{"formula": "monoclinic ZrO2", "sg": "P21/c", "case": "Nb on Zr's site next to Sc on Zr's site, charge -1, spin 1/2, about C1 symmetry, nucleus: Nb with 7 O at 1.96 to 2.31 Å, part of the defect and with the most spin", "xc": "HSE06", "remark": "transition-metal guests' couplings missed their lab check; much of the isotropic part may be the PAW potential's error; the PAW potential put a test molecule's isotropic part far off; the orbital term is left out, and may be large", "smallest-magnitude principal value of the ⁹³Nb hyperfine tensor [MHz]": -26.0, "intermediate-magnitude ⁹³Nb A-tensor eigenvalue [MHz]": -331, "largest-magnitude ⁹³Nb A-tensor eigenvalue [MHz]": -381, "core-polarization contribution to the ⁹³Nb isotropic hyperfine coupling constant [MHz]": -49.0}
{"formula": "monoclinic HfO2", "case": "vacancy–Nb defect pair (v_O–Nb_Hf), charge -1, spin 1, on the O site with 4 Hf at a mean 2.20 Å, about C1 symmetry, nucleus: Nb with 6 O at 2.12 to 2.26 Å, part of the defect and with the most spin", "xc": "HSE06", "remark": "transition-metal guests' couplings missed their lab check; much of the isotropic part may be the PAW potential's error; the PAW potential put a test molecule's isotropic part far off; the orbital term is left out, and may be large", "smallest-magnitude principal value of the ⁹³Nb hyperfine tensor [MHz]": -133, "intermediate-magnitude ⁹³Nb A-tensor eigenvalue [MHz]": -187, "largest-magnitude ⁹³Nb A-tensor eigenvalue [MHz]": -226, "core-polarization contribution to the ⁹³Nb isotropic hyperfine coupling constant [MHz]": -39.9}